Calculations on monoclinic TcLi$_{47}$O$_{24}$ (Pm, no. 6) with r2SCAN yield a largest local moment of 1.91 μB, a magnetization of 0.00 T and a lowest energy among non-FM spin configurations, referenced to FM of -1 meV per magnetic atom.

With r2SCAN+U, we obtain for MnInF3 (Pm-3m) a V/N of 15.2 Å^3/atom.